Task: estimate the ωB97M-V/SMD//B3LYP-D4 result for the second intermediate in the aqueous cleavage of the P-O bond of PO(OH)2-OPO(OH)2 (a cluster model of phosphosilicate glass) by HF (3 further explicit waters, etchant at 1 mol/L, associative path; at this point: adduct).
Answer: P(central)–O(leaving) Wiberg index 0.50, IAO-derived charge of the phosphorus center 2.28 e, IAO charge q(O) of the leaving atom -0.98 e and P-F Wiberg bond order (new bond) 0.53

Task: estimate the PBEsol result for diffusion of the Al vacancy along the metastable form of the coincidence interface of Al-terminated θ-CuAl2(001) with Ta-terminated WC-type TaN(0001) (near-coincidence 3:15 cell, rotated through 15°, TaN layer under 0.1% and -3.7% in-plane strain) (remark: the same calculation in r2SCAN missed its lab check; an idealized interface; may depend on the cell's width; the clean interface may be only metastable).
Answer: defect segregation energy with respect to bulk CuAl2 (negative = bound) -1.18 eV